Simulation summary

- Rh3In2Sn2 (space group R-3m, #166): r²SCAN bulk modulus B0 135 GPa
- rock-salt HfC: r²SCAN shear modulus 195.1 GPa, E-modulus 463 GPa [observed: shear modulus 179 GPa (ceramic, 298 K, self-bonded sintered compact), Young's modulus 424.4 GPa (ceramic, 298 K, sample density 11.94 g/cm3)]